{"formula": "half-Heusler ZnNiSb", "xc": "r2SCAN, from the optical spectrum", "conduction-electron plasma energy [eV]": 6.77}
{"formula": "ZrSiP", "sg": "#62", "case": "wavelength: 633, thickness: 10", "xc": "PBEsol, from the optical spectrum", "conduction-electron plasma energy [eV]": 3.90}
{"formula": "B2 CdCa", "case": "wavelength: 250, thickness: 10", "xc": "PBE, from the optical spectrum", "conduction-electron plasma energy [eV]": 6.03}
{"formula": "AlRe2YC", "sg": "#63", "xc": "r2SCAN, from the optical spectrum", "conduction-electron plasma energy [eV]": 3.61}
{"formula": "Li15Cu8Al6", "sg": "R-3m", "xc": "r2SCAN, from the optical spectrum", "conduction-electron plasma energy [eV]": 5.77}
{"formula": "Zr3Sc2S7", "sg": "#2", "case": "wavelength: 633, thickness: 200", "xc": "PBEsol, from the optical spectrum", "conduction-electron plasma energy [eV]": 3.83}
{"formula": "Pt3Sc4", "sg": "#123", "xc": "r2SCAN, from the optical spectrum", "conduction-electron plasma energy [eV]": 4.30}
{"formula": "LiN", "sg": "#71", "xc": "r2SCAN, from the optical spectrum", "conduction-electron plasma energy [eV]": 3.82}
{"formula": "PdMg6", "sg": "#139", "xc": "r2SCAN, from the optical spectrum", "conduction-electron plasma energy [eV]": 6.91}
{"formula": "AlAgGe", "sg": "#40", "case": "wavelength: 633, thickness: 10", "xc": "PBEsol, from the optical spectrum", "conduction-electron plasma energy [eV]": 6.47}
{"formula": "ordered Na3Hg0.5Cd0.5", "sg": "#225", "xc": "r2SCAN, from the optical spectrum", "conduction-electron plasma energy [eV]": 3.94}
{"formula": "In6Ba", "sg": "#65", "case": "wavelength: 633, thickness: 10", "xc": "PBEsol, from the optical spectrum", "conduction-electron plasma energy [eV]": 5.48}
{"formula": "RbCuTe2", "sg": "P4/nmm", "xc": "r2SCAN+rVV10, from the optical spectrum", "conduction-electron plasma energy [eV]": 4.99}
{"formula": "RbBiO3", "sg": "Pm-3m", "xc": "r2SCAN, from the optical spectrum", "conduction-electron plasma energy [eV]": 2.51}
{"formula": "Cu3K2Se3", "sg": "#189", "case": "wavelength: 633, thickness: 10", "xc": "r2SCAN, from the optical spectrum", "conduction-electron plasma energy [eV]": 2.86}
{"formula": "CuBaGeF", "sg": "#129", "case": "wavelength: 633, thickness: 10", "xc": "PBEsol, from the optical spectrum", "conduction-electron plasma energy [eV]": 3.89}